First-principles data

| Compound | Symmetry | System | Functional | Remark | Highest optical phonon frequency at Γ [1/cm] |
|---|---|---|---|---|---|
| IrAl2 | Immm, No. 71 | - | LDA | without LO-TO splitting | 451 |
| Ba2IrAuN | P4/mmm, No. 123 | - | PBEsol | without LO-TO splitting | 838 |
| O1-NiO2 | - | sheared by +4.5% between the [11-20] and [0001] axes | HSE06+D3 | without LO-TO splitting | 710 |
| HfTaGe | Ima2 | - | PBEsol | without LO-TO splitting | 284 |